DFT results

MnV2O5 (Cmcm)
functional: r2SCAN+U+rVV10
mass per unit volume: 4.33 g cm⁻³
formation energy with respect to competing phases: 27 meV/atom

Zn4SeS3 (P-43m), (110) surface plane, against: ZnSe
functional: band alignment in G0W0 (on r2SCAN's bands)
G0W0 ionization potential: 7.19 eV
electron affinity χ at the G_0W_0 level: 3.80 eV
electron injection barrier from ZnSe (G0W0): 0.24 eV
hole barrier height Φ_h from ZnSe (G0W0): 0.33 eV
G0W0 barrier min(Φ_e, Φ_h) for injection from ZnSe: 0.24 eV

Y3InO6 (P1)
functional: r2SCAN
V/N: 14.5 Å³ per atom

K4CdP2 (R-3m)
functional: r2SCAN
shear modulus of elasticity: 9 GPa
Young's modulus E: 22 GPa

Ag8ScAl7O16 (P1)
functional: r2SCAN
bulk modulus: 117 GPa

Cs3FeO3 (P21/c), (10-1) surface plane
functional: r2SCAN
surface energy: 0.25 J/m^2

Mn3Co4Si (I4/mmm), (114) surface plane
functional: r2SCAN
surface energy: 2.43 J/m^2

La2PtO4 (Cmce)
functional: HSE06
calculated E_g (direct): 1.95 eV

Zr15MoO32 (P1)
functional: r2SCAN
shear modulus of elasticity: 112 GPa
Young's modulus E: 289 GPa

MgPd5Ag2 (I4/mmm)
functional: r2SCAN
mass per unit volume: 10.27 g cm⁻³
formation energy with respect to competing phases: 6 meV/atom
crystal binding energy relative to isolated atoms: 3.76 eV atom⁻¹
DOS(E_F): 0.72 per eV per atom

Ag2HgSnSe2S2 (C2)
functional: HSE06 with spin-orbit coupling where it matters, at 300 K
valence-band DOS effective mass m_d* from HSE06: 0.81 mₑ

NdCu9Sn4 (I4/mcm)
functional: r2SCAN
mass per unit volume: 8.77 g cm⁻³
formation energy with respect to competing phases: -1 meV/atom
DOS(E_F): 0.22 per eV per atom

GdMn3V4O12 (Im-3)
functional: r2SCAN+U
energy to create one oxygen vacancy on a crystal facet: 3.07 eV

Ca3Pd2Ga9 (Immm), (123) surface plane
functional: r2SCAN+rVV10
surface energy: 1.18 J/m^2

V2B3 (Cmcm), dilute solid solution of molybdenum
functional: r2SCAN
ΔH_sol(Mo on V site): -0.64 eV
heat of solution of molybdenum on the vanadium sublattice at the solubility limit: 0.02 eV
misfit volume of substitutional molybdenum on the vanadium sublattice: 3.0 Å3

Ag3NbTe4 (P-43m)
functional: HSE06
calculated E_g (direct): 2.02 eV

vanadium dioxide(M)
functional: r2SCAN
largest atom-resolved magnetic moment: 0.86 μ_B
net magnetization: 0.40 T
abs((N_↑ − N_↓)/(N_↑ + N_↓)) at E_F: 100 %
magnetic energy difference ΔE = E_other − E_FM (lowest-energy other order): 54.9 meV per magnetic atom

brookite TiO2 (Pbca), interstitial H
functional: the study of a defect (r2SCAN, against HSE06's band edges, with one trapped carrier's self-interaction removed)
defect formation energy for a midgap Fermi level, minimized over the allowed atomic chemical potentials: -0.31 eV

Mg3In2Ge3 (Pnma)
functional: PBEsol
magnetization M: 0.00 μB per atom

Bi2AlS4Br (C2/m)
functional: r2SCAN+D4
bulk modulus: 35 GPa

Ti4AlGe7 (I-4m2)
functional: r2SCAN
ΔH_f: -0.45 eV atom⁻¹

Sc5Sb2Se (Pnma)
functional: r2SCAN+rVV10
bulk modulus: 85 GPa

Pr2Ni7P4 (Pmn21)
functional: r2SCAN
remark: 4f moments left out
magnetization M: 0.00 μB per atom

LuZnGaO4 (C2/m)
functional: r2SCAN
bulk modulus: 167 GPa

Zr3SiO8 (I-42m)
functional: r2SCAN
hole polaron level above the VBM: 1.40 eV
self-trapping energy for holes: 0.484 eV

Fe3Co (P4/mmm)
functional: r2SCAN
average energy of a set of vacancies: 2.21 eV

Sr2SnO4 (strontium orthostannate) (Cmce), (100) surface plane
functional: r2SCAN
surface energy: 1.06 J/m^2

HgCd4S5 (I-4)
functional: HSE06
magnetization M: 0.00 μB per atom

ottemannite Sn2S3 (Pnma)
functional: the study of doping limits (r2SCAN+rVV10, against HSE06's band edges)
E_CBM − E_pin for n-type doping: -0.08 eV
p-type Fermi-level pinning energy above the valence-band maximum: -0.07 eV

BaErCuS3 (Cmcm)
functional: HSE06 with spin-orbit coupling where it matters, averaged at 300 K, over all directions
remark: without spin-orbit coupling
average hole effective mass (HSE06): 0.86 mₑ

MgPd16Si15 (Cm)
functional: r2SCAN
V/N: 14.9 Å³ per atom

Y3S2 (R-3m)
functional: r2SCAN
V/N: 24.1 Å³ per atom